Simulation summary

Ti20Si5B32 (space group P-62m) by r2SCAN meta-GGA -> bulk modulus K 228 GPa
Zn3Ti2GeN6 (space group Cm) by r2SCAN meta-GGA -> bulk modulus K 171 GPa
NdTaO4 (space group P21/c) by r2SCAN meta-GGA -> bulk modulus K 153 GPa
GeS (space group Pmmn) by r2SCAN+rVV10 -> bulk modulus K 23 GPa [experiment: GeS (alpha-SnS type, Pnma): bulk modulus 40.7 GPa]
Th3As5S (space group C2/m) by r2SCAN meta-GGA -> bulk modulus K 94 GPa
TaPd8Cu6 (space group P-31m) by r2SCAN meta-GGA -> bulk modulus K 183 GPa
Ba3NiO4 (space group R-3) by r2SCAN+U -> bulk modulus K 77 GPa
double perovskite barium indium tantalate by r2SCAN meta-GGA -> bulk modulus K 160 GPa
Li13InNb14O28 (space group P3) by r2SCAN meta-GGA -> bulk modulus K 159 GPa
Zn3Al2Ge3P8 (space group I-43m) by r2SCAN+rVV10 -> bulk modulus K 84 GPa
Zn3Ga3O8 (space group R-3m) by r2SCAN meta-GGA -> bulk modulus K 187 GPa
KSc3O4 (space group R-3m) by DFT (PBEsol) -> bulk modulus K 137 GPa
Bi3O4I (space group Pna2_1) by r2SCAN+rVV10 -> bulk modulus K 30 GPa
BaNb2O5 (space group Cmmm) by r2SCAN meta-GGA -> bulk modulus K 200 GPa
TiTa4N5 (space group P6_3/mmc) by r2SCAN meta-GGA -> bulk modulus K 348 GPa
ZnWN2 (space group P6_3mc) by r2SCAN meta-GGA -> bulk modulus K 274 GPa
bismuth(III) arsenate (space group P2_1/m) by r2SCAN+rVV10 -> bulk modulus K 58 GPa
InGa3As4 (space group P-43m) by r2SCAN+rVV10 -> bulk modulus K 70 GPa
Mg6Ti9N16 (space group P2/m) by r2SCAN meta-GGA -> bulk modulus K 201 GPa
Hf2Tl2C (space group P6_3/mmc) by r2SCAN meta-GGA -> bulk modulus K 107 GPa
Bi6CuZr6S19Cl5 (space group Pmn21) by r2SCAN+rVV10 -> bulk modulus K 31 GPa
Bi14GeTcAs8S12 (space group P3m1) by r2SCAN+rVV10 -> bulk modulus K 42 GPa
Li2Sr2Mg2SiTe3 (space group P-3m1) by r2SCAN meta-GGA -> bulk modulus K 38 GPa
PdBi2 (space group I4/mmm) by r2SCAN+rVV10 -> bulk modulus K 62 GPa